{"formula": "Sc₈Te (scandium telluride)", "sg": "P-62m", "case": "(10-10) face, 21.7 Å thick layer", "xc": "vdW-DF2", "DOS within ~0.2 eV of E_F [states/eV per atom]": 1.450}